## HfCo3B (Pm-3m)
DFT-r2SCAN results
remark: doubtful; without LO-TO splitting
maximum zone-center phonon frequency (no LO-TO splitting): 688 cm-1